DFT results

Compound & Symmetry & Case & Functional & Remark & Result & experiment \\
\hline
CdZnSeTe & P3m1, no. 156 & +2.25% biaxial strain in the (11-20) plane, other dimensions held & DFT (LDA) & - & reciprocal of the direction-averaged inverse hole effective mass 0.153 m0; energy difference ΔE with respect to the unstrained lattice 10.79 meV atom⁻¹; mean biaxial stress (tension positive) 2.654 GPa & - \\
ZnRh$_{2}$O$_{4}$ & Fd-3m, no. 227 & - & DFT (r2SCAN) & - & reciprocal of the direction-averaged inverse hole effective mass 2.202 m0 & - \\
ScAlN2 & P4/mmm & +3% biaxial strain in the (100) plane, other dimensions held & DFT (PBE) & - & reciprocal of the direction-averaged inverse hole effective mass 0.281 m0; energy difference ΔE with respect to the unstrained lattice 28.57 meV atom⁻¹; mean biaxial stress (tension positive) 14.29 GPa & - \\
MgScGaO$_{4}$ & R3m, no. 160 & +3% uniaxial strain along [0001] & DFT (LDA) & doubtful & reciprocal of the direction-averaged inverse hole effective mass 2.374 m0 & - \\
MgZn$_{2}$O$_{3}$ & Cmc2$_{1}$, no. 36 & -3% biaxial strain in the (001) plane & DFT (PBE) & doubtful & reciprocal of the direction-averaged inverse hole effective mass 0.761 m0 & - \\
Mg$_{2}$Cd$_{3}$Te$_{5}$ & R3m, no. 160 & -2% uniaxial strain along [0001] & DFT (PBEsol) & - & reciprocal of the direction-averaged inverse hole effective mass 0.261 m0; energy difference ΔE with respect to the unstrained lattice 2.069 meV atom⁻¹; longitudinal stress in uniaxial tension (+) or compression (−) -0.908 GPa & - \\
niningerite (MgS) & - & +2.25% biaxial strain in the (111) plane, other dimensions held & DFT (PBEsol) & - & reciprocal of the direction-averaged inverse hole effective mass 0.476 m0; energy difference ΔE with respect to the unstrained lattice 10.07 meV atom⁻¹; mean biaxial stress (tension positive) 3.955 GPa & - \\
MnCl$_{3}$ & R3, no. 146 & - & rVV10 & doubtful: the gap is so narrow that the bands may be inverted & reciprocal of the direction-averaged inverse hole effective mass 4.087 m0 & - \\
half-Heusler TaFeSb & - & - & DFT (PBE) & - & reciprocal of the direction-averaged inverse hole effective mass 0.957 m0; G$_{H}$ 90.07 GPa; isotropic Young's modulus in the Voigt–Reuss–Hill (VRH) scheme 230.8 GPa; c$_{11}$ 326.0 GPa; c$_{12}$ 100.6 GPa & - \\
TaSbO$_{5}$ & Pm, no. 6 & - & GLLB-SC & - & reciprocal of the direction-averaged inverse hole effective mass 2.328 m0 & - \\
ScAsSe2Te & R3m & - & optB88-vdW & - & reciprocal of the direction-averaged inverse hole effective mass 0.835 m0 & - \\
Li$_{8}$S$_{3}$O & Pm-3m, no. 221 & +2.25% biaxial strain in the (001) plane, other dimensions held & PBEsol+D3(BJ) & doubtful & reciprocal of the direction-averaged inverse hole effective mass 0.747 m0 & - \\
SrMgTi$_{2}$O$_{6}$ & I4mm, no. 107 & - & rev-vdW-DF2 & doubtful & reciprocal of the direction-averaged inverse hole effective mass 1.460 m0 & - \\
LiLaMo$_{2}$O$_{8}$ & I-4, no. 82 & - & DFT (PBEsol) & doubtful & reciprocal of the direction-averaged inverse hole effective mass 2.139 m0 & - \\
GaAl7N8 & P3m1 & at 3 GPa & DFT (PBE) & - & reciprocal of the direction-averaged inverse hole effective mass 0.801 m0 & - \\
Ga3Al2P3As2 & R3m & +1.5% shear strain between [0001] and [1-100] & DFT (PBEsol) & - & reciprocal of the direction-averaged inverse hole effective mass 0.227 m0; energy difference ΔE with respect to the unstrained lattice 0.598 meV atom⁻¹; shear stress component 0.602 GPa & - \\
anatase TiO2 & I41/amd & -3% biaxial strain in the (110) plane, other dimensions held & LDA (VWN) & doubtful & reciprocal of the direction-averaged inverse hole effective mass 1.343 m0 & unstrained TiO2 (anatase, I41/amd): hole mass 0.8 m_e \\
Mg$_{3}$F$_{2}$Br$_{4}$ & I4/mmm, no. 139 & -1.2% biaxial strain in the (001) plane & GLLB-SC & - & reciprocal of the direction-averaged inverse hole effective mass 1.443 m0 & - \\
CsScF4 & I-4m2, no. 119 & - & DFT (PBEsol) & doubtful & reciprocal of the direction-averaged inverse hole effective mass 5.001 m0 & - \\
BaSrHfZrO$_{6}$ & Pmmm, no. 47 & - & DFT (PBE) & doubtful & reciprocal of the direction-averaged inverse hole effective mass 1.278 m0 & - \\
Sr$_{2}$HfZrO$_{6}$ & Fm-3m, no. 225 & - & DFT (PBE) & doubtful & reciprocal of the direction-averaged inverse hole effective mass 1.289 m0 & - \\
TaNb$_{5}$N$_{6}$ & Cm, no. 8 & - & DFT (LDA) & doubtful: the gap is so narrow that the bands may be inverted & reciprocal of the direction-averaged inverse hole effective mass 0.827 m0 & - \\
CdS & P63mc & - & PBE+D3(BJ) & - & reciprocal of the direction-averaged inverse hole effective mass 0.306 m0 & CdS (wurtzite, P63mc): hole mass 0.8 m_e \\
Si$_{5}$GeN$_{8}$ & Cc, no. 9 & +2% biaxial strain in the (001) plane & DFT (r2SCAN) & - & reciprocal of the direction-averaged inverse hole effective mass 1.306 m0; mean biaxial stress (tension positive) 9.440 GPa & - \\